Computed values

With transition-state theory on rev-vdW-DF2//r2SCAN+rVV10, we obtain for the reaction O-[C2H6ClSi]* + Hf(NMe2)4 → O-Hf(NMe2)3* + [C2H6ClSi]NMe2 (Hf(NMe2)4 = tetrakis(dimethylamido)hafnium) at a full inhibitor layer of dichlorodimethylsilane (bound by SiMe2Cl2 + H* → SiC2H6Cl* + HCl; 2.8 per nm²), less one molecule per cell, on a-SiO$_2$ (4.1 OH/nm²) (lateral cell area 1.45 nm², under 10 Pa of gas) (remark: not checked against measurements; from a constrained structure, not a true saddle; one patch of a glass that a learned potential made; the slab has a lower form; the true top may be higher; with estimated vibrations) a log10 of the net rate per site in s⁻¹ at 150 °C, ignoring competing reactions of -9.3, a log10 of the net rate per site in s⁻¹ at 250 °C, ignoring competing reactions of -8.6 and a log10 of the net rate per site in s⁻¹ at 350 °C, ignoring competing reactions of -8.1.

With r2SCAN+rVV10, we obtain for Si-substituted Pca2₁ HfO$_2$, 6.25% of cation sites (biaxially strained (-3%) (001) film, single Hf$_{30}$Si$_2$O$_{64}$ SQS, coherent polarization reversal by exchange of the polar and nonpolar spacer layers) an anion switching displacement relative to the cations (mean) of 0.555 Å and a path-averaged Z* per anion of -2.01 e.

With rev-vdW-DF2//r2SCAN+rVV10, we obtain for the etch step *AlF2 + *F → AlF3(g) (the Al is an adatom, and takes F from the terrace) on (110) RuAl with 4.0 F nm⁻² on its terrace (surface area of 1.00 nm² per cell) (remark: not checked against measurements; its electronic state is in doubt; r2SCAN+rVV10's magnetism here may be an artefact) an activation energy E$_a$ of 0.32 eV, a reverse activation barrier relative to the adsorbed products of 0.60 eV and a highest overall barrier between any state and a later state, with the desorption step counted of 1.58 eV.

Calculations on gaseous MoCl(OMe) (name: chloro(methoxo)molybdenum) with r2SCAN-D4//ωB97X-D3(BJ) yield an electronic energy of the S = 1 state relative to the S = 2 state of 0.74 eV.

Calculations on the reaction Rh(CH2CHCH2)(CO)2(g) + 4 O2(g) → Rh(s) + 5 CO2(g) + 5/2 H2(g) with rev-vdW-DF2 (remark: this method missed its lab check, putting depositions too far uphill) yield a ΔE$_{elec}$ of reaction of -17.16 eV, a Gibbs reaction energy at 200 °C, all gases at 1 bar each of -18.48 eV, a Gibbs reaction energy at 300 °C, all gases at 1 bar each of -18.69 eV and a Gibbs reaction energy at 400 °C, all gases at 1 bar each of -18.91 eV.

Calculations on the first transition state in the aqueous cleavage of the In-O bond of In(OH)2(H2O)-OIn(OH)2(H2O) (a cluster model of In2O3) by oxalic acid (3 further explicit waters, etchant at 1 mol/L, a path on which the metal first binds the new group; at this point: In-O forms) with ωB97M-V/SMD//B3LYP-D4 yield a Wiberg bond order (WBO) of the indium–oxygen bond to the leaving group of 0.41, an IAO charge on the central In atom of 1.64 e, a leaving O atom charge (IAO) of -0.89 e and a Wiberg bond order of the In–O bond being formed of 0.09.

With r2SCAN+rVV10, we obtain for the band of the scissor of SiH2 bonded to C and Ge (one mode per cell) at the reacting site after the step SiH3CH3(g) → SiH2CH3* + H* (at the two atoms of one dimer (bare Si and bare Ge)) on silicon (001) (clean, 2x1 reconstruction) (in-plane cell area of 2.4 nm²) (remark: the product may have lower forms) a harmonic wavenumber of 936 cm^-1 and a harmonic frequency of the deuterated isotopologue (D replacing H) of 690 cm^-1.

Calculations on the gas-phase dissociative ionization e⁻ + AlMe(nPr) → AlMe + nPr⁺ (rearranged) + 2 e⁻ with PBE0-D3(BJ)//ωB97X-D3(BJ) (remark: not checked against measurements) yield an E$_{th}$ (thermochemical, 0 K) of 8.93 eV.

Calculations on a rutile (001) TiO$_2$/ZrO$_2$ SL (period of 2 + 2 cation planes, zero-stress cell, I$\bar{4}$ symmetry, axes of the ideal rutile cell with a ≤ b, single domain, constant strain, T = 0 K) with r2SCAN+rVV10 with PBEsol's Born charges and ε∞ (remark: this method missed its lab check; undoped rutile TiO2 comes out much too soft) yield a mean zero-frequency dielectric permittivity ε(0) of 76.3, an ε$_⊥$(ω = 0) normal to the layers of 61.3, an a-axis static dielectric constant of 83.7, a static relative permittivity along the b axis of 83.7 and a static dielectric constant along c of 61.3.

With DFT (PBEsol), we obtain for the polar Pca2₁ phase of ZrO$_2$ with 3.12 cat.% Gd and F on 1.56% of anion sites (zero stress, single Zr$_{31}$GdO$_{63}$F SQS, single domain, axis 1 ∥ long axis, axis 3 ∥ P (fluorite reference)) (remark: not checked against measurements) a piezoelectric charge coefficient (d33) of -2.5 pm/V, a piezoelectric charge coefficient (d31) of -2.3 pm/V, a piezoelectric charge coefficient (d32) of -3.0 pm/V, a piezoelectric charge coefficient (d15) of -3.1 pm/V, a piezoelectric charge coefficient (d24) of 9.6 pm/V and an effective d33,f of a film clamped by its substrate, along c of -4.29 pm/V.

Calculations on SiHI* → SiH* + I* on the Si/Ti-terminated C54-TiSi$_2$(131) surface (lattice parameters a < b < c) with RPBE//rev-vdW-DF2 (remark: not checked against measurements) yield a Δ$_r$E for separately adsorbed species of -0.51 eV.

With RPBE//rev-vdW-DF2, we obtain for atomic H adsorbed on Al-terminated θ-CuAl2(001) precovered with 9.6 Cl per nm² (1.46 nm² cell) (remark: the same calculation in rev-vdW-DF2 missed its lab check on clean surfaces; the surface itself rearranges; the layer has a lower arrangement that the search missed; may include a further rebuilding of the surface) a H$_2$(g)-referenced formation energy of -0.10 eV and a ΔE$_{ads}$ relative to the clean surface (positive = weaker adsorption) of -0.06 eV.

With transition-state theory on PBE0-D3(BJ), we obtain for the gas-phase reaction InH2F → InH + HF (remark: not checked against measurements) a log10(k∞/s⁻¹) at 200 °C of -5.3, a log10(k∞/s⁻¹) at 300 °C of -2.0 and a log10(k∞/s⁻¹) at 400 °C of 0.3.

With RPBE//r2SCAN+rVV10, we obtain for the reaction Al* + 3 F* + TMEDA(g) → Al vacancy + AlF3(TMEDA)(g) (TMEDA = tetramethylethylenediamine) at a top Al atom (originally bonded to 5 F) on α-AlF$_3$(01$\bar{1}$2) at the pentacoordinated surface site (surface area of 1.92 nm² per cell) (remark: not checked against measurements) an overall energy of reaction per atom etched of 1.91 eV.

Calculations on O-site vacancy in amorphous quaternary In–Ga–Zn–O, In:Ga:Zn = 4:2:3 (E$_F$ at CBM, ½O$_2$ as reference state, 168-atom structure no. 4) with HSE06 hybrid DFT (remark: a learned potential made the glass; not checked against measurements) yield a defect formation energy at the lowest-energy site, q = +2 of 1.90 eV and a defect formation energy at the lowest-energy site, q = 0 of 2.52 eV.

With optB88-vdW//rev-vdW-DF2, we obtain for the reaction CH2N* → CH2* + N* on Si-terminated PtSi(011) (axes b < a < c) (remark: not checked against measurements; the surface itself rearranges) a Δ$_r$E for separately adsorbed species of 1.17 eV.

Calculations on an O atom (bonded to 1 In, 1 Ga and 2 Zn; 2.96 Å from the defect) at an O vacancy holding one H (charge +1; as H on metal; the missing O was bonded to 1 In, 1 Ga and 1 Zn; nearest metals Zn at 1.7 Å, In at 2.1 Å, Ga at 2.5 Å, Ga at 3.0 Å and Zn at 3.6 Å) in amorphous multicomponent oxide with In, Ga and Zn cations in a mole ratio of 2:1:1 with r2SCAN meta-GGA (remark: not checked against measurements; a learned potential made the glass; includes a lasting rearrangement of the glass; without the cell's charged background, about 0.2 eV higher per unit of positive charge; with the core hole its sign may differ) yield an initial-state O 1s core-level binding energy shift relative to the O average in the defect-free film of 0.03 eV and an O 1s BE shift (initial state only, same atom, defective minus pristine) of 0.36 eV.

With harmonic transition-state theory on r2SCAN+rVV10//rev-vdW-DF2, we obtain for the reaction Hf(HN(CH3)2)(NH2)* → Hf(NH2)* + HN(CH3)2* on Hf/N-terminated HfN(100) (remark: the same calculation in rev-vdW-DF2 missed its lab check on barriers; the program warned about an electronic state; no saddle, as the path falls straight to the products) a log10 of the rate constant of the forward reaction in s⁻¹ at 200 °C of 4.5, a log10 of the rate constant of the forward reaction in s⁻¹ at 300 °C of 5.7, a log10 of the rate constant of the forward reaction in s⁻¹ at 400 °C of 6.6 and a log10 of the reverse rate constant in s⁻¹ at 300 °C, per site at unit coverages of 6.7.

With HSE06 hybrid DFT, we obtain for a Br-on-O substitution in sapphire (aluminium oxide) (spin state with total moment 0 μB for defect charge +1 and 1 μB for defect charge 0) (remark: one charge is never the lowest (negative U); such energies were too low in their lab check) a vertical optical ionization energy, electron to the conduction band, initial charge state 0 of 3.20 eV and a classical (Franck-Condon) emission energy for radiative hole capture at charge 0 of 4.92 eV.

Calculations on an O atom (bonded to 2 In and 2 Zn; to 3 In and 2 Zn without the defect; 3.41 Å from the defect) at an O vacancy (charge +2; the missing O was bonded to 4 In; nearest metals In at 2.4 Å, In at 2.4 Å, In at 2.5 Å, In at 2.7 Å and Zn at 3.0 Å) in amorphous In-Zn-O with In:Zn = 1:2 with LAK on r2SCAN geometries (remark: such values missed their lab check; a learned potential made the glass; the structure isn't a minimum in HSE06) yield a nuclear quadrupole coupling constant C_Q of ¹⁷O of -1.51 MHz.

Calculations on the Al–O bond-breaking step in the wet etching of Al$_2$O$_3$ (modeled by the Al(OH)$_2$(H$_2$O)-OAl(OH)$_2$(H$_2$O) cluster) by aqueous HO$_2$⁻ with retention of the etchant's O–O bond (extra explicit waters: 3, etchant: 1 M, path: new group binds to the metal first) with PBE0-D3(BJ)/SMD//B3LYP-D4 (remark: this method missed its lab check; the metal has fewer neighbors than in many solids, so may react far more easily than its film; the metal may hold too few waters; ωB97M-V's barriers on metals are below measured ones; forms with a further bridge, which can be much lower, were left out) yield a Δ‡G at 25 °C (greatest increase from the reactants or any preceding local minimum) of 54.5 kJ/mol and a common logarithm of the transition-state theory (TST) rate per bond per second in 1 molar etchant at 25 °C of 3.3.

With rev-vdW-DF2 on r2SCAN+rVV10 geometries, we obtain for the reaction Si-CH3 + HF → Si-F + CH4 of one molecule with one Si-CH3 bond in Si$_{30}$C$_{10}$O$_{55}$H$_{30}$ model of organosilicate glass (SiCOH) with a methyl-to-silicon ratio of 1:3 (averaged over 3 representative bonds) (remark: barely checked against measurements; the glass is a bond-switching model; probably about 0.2 eV too low, to judge by coupled cluster on molecules) a transition-state energy relative to the gas-phase molecule and pristine glass of 1.41 eV and an activation energy E$_a$ from the lowest-energy pre-reaction state at the bond of 1.86 eV.

Calculations on the reaction Ru(cymene)(tmm)* → Ru(CH2C(CH)CH2)(cymene)* + H* on Ru(0001) precovered with 10.1 H per nm² (1.59 nm² cell, cymene: p-cymene, tmm: trimethylenemethane) with r2SCAN+rVV10//rev-vdW-DF2 (remark: the same calculation in rev-vdW-DF2 missed its lab check on clean surfaces' barriers; the search may have missed a lower arrangement of the layer) yield an activation energy from the adsorbed reactant of 0.28 eV.

Calculations on H adatom on freestanding monolayer 1T-ZrSe$_2$ with rev-vdW-DF2 (remark: depends on the cell's size; the same atoms are lower as another defect; such values missed their lab check) yield an ε(0/-) − E$_v$ of 0.72 eV, an E$_c$ − ε(0/-) of -0.26 eV and an absolute (0/-1) transition level (vacuum level = 0) of -5.04 eV.

Calculations on an added C atom (bonded to 1 C at 1.42 Å and 3 Si at 1.80 to 1.94 Å; 3.1 Å into the 4H-SiC from the interface at the Si face (0001) of 4H-SiC) at interstitial C (charge -1; spin moment 1 μB; 3.1 Å into the 4H-SiC from the interface at the Si face (0001) of 4H-SiC) in a stack of SiO$_2$ on the basal planes of 4H-SiC with r2SCAN ΔSCF on HSE06 geometries (remark: atoms' shifts narrowly missed their lab check; one small model of the interface; the mean of any spin-split line) yield a C 1s binding energy minus its average over interior sites of the 4H-SiC without the defect of -1.21 eV.

With r2SCAN+rVV10, we obtain for antipolar orthorhombic (Pbca) Hf0.5Zr0.5O2 with Ga on 3.12% of the cation sites, Sc on 3.12% of the cation sites and compensating vacancies on 1.56% of the O sites (stress-free, one quasi-random Hf15Zr15GaScO63 cell) an average effective coordination number of Sc of 6.8, an average bond length of Sc of 2.175 Å, an average effective coordination number of O of 3.4 and an average bond length of O of 2.131 Å.

With HISS, we obtain for an O vacancy with 2 N in place of 2 O beside it near the interface of amorphous Al2O3 on amorphous InGaZnO4 (1.5 Å into the amorphous InGaZnO4 from interface 1) (remark: one site in one model; the same calculation in HSE06 missed its lab check) an E(+3/+2) − E$_V$, with E$_V$ of amorphous InGaZnO$_4$ of 1.79 eV.

With r2SCAN+rVV10, we obtain for the reaction CH(CH3)2* → H* + C3H6(g) (β-hydride elimination; the group's β H atom goes to a surface Ge atom that is two bonds from its site) at the two atoms of one dimer (Ge-CH(CH3)2 and Ge-H) on otherwise clean Si(001)-2×1, with its top layer of Ge (2.36 nm² cell) a transition-state shift in the cell's outward dipole with respect to the surface before the reaction step of 0.22 e Å and a Hirshfeld partial charge of the reacting H at the TS of -0.05 e.

With r2SCAN-D4/SMD//B3LYP-D4 with no outer waters, we obtain for the aqueous conversion of [In(C5HF6O2)(H2O)4]²⁺ (octahedral, singlet, ligand bound by 2 carbonyl O) to [In(C5HF6O2)(H2O)6]²⁺ (square antiprismatic, singlet, ligand bound by 2 carbonyl O) (balanced by liquid water; ligand, in any protonation state: hexafluoroacetylacetonate) (remark: not checked against measurements) a Gibbs energy change under standard-state conditions at 25 °C of 15.6 kJ/mol.

Calculations on gaseous SnH2(vinyl) (name: dihydrido(vinyl)tin) with r2SCAN-D4//ωB97X-D3(BJ) (remark: not checked against measurements) yield a vertical ionization potential of 7.80 eV, an adiabatic IE of 7.10 eV, an EA (vertical) of 1.20 eV, an electron affinity (adiabatic) of 1.82 eV and an E(neutral) − E(anion) at the anion's equilibrium geometry of 2.30 eV.

With PBE0-D3(BJ)//ωB97X-D3(BJ), we obtain for the gas-phase ion-pair formation e⁻ + C6F14 → n-C4F9⁺ + C2F5⁻ + e⁻ (parent molecule: perfluorohexane) (remark: not checked against measurements) an E$_{th}$ (thermochemical, 0 K) of 10.72 eV.

Calculations on a top Hf atom (originally bonded to already come out onto the surface, 6.3 Å from its site, and has 6 F) carrying 1 OCH3 (the surface has 1 F fewer) on fluorinated m-HfO$_2$($\bar{1}$11) with 18.3 F/nm² (1.31 nm² cell of a rebuilt version of the surface) with r2SCAN+rVV10 (remark: includes a rearrangement of the surface; the surface has many rebuilt forms, and lower ones may exist; the surface is metastable, as it has a lower form) yield a net Bader charge on the Hf atom of 2.84 e, a sum of the Bader charges of the ligands of -0.62 e, an outward relaxation of the Hf atom of -1.28 Å, a shortest bond length between the Hf atom and the surface of 2.08 Å and a CN of Hf to the surface (remaining bonds, excluding ligands) of 3.